We ran DFT (r2SCAN) on Fr2Ba2SbAs in Pmma and found that its ΔEf is -0.9 eV atom⁻¹.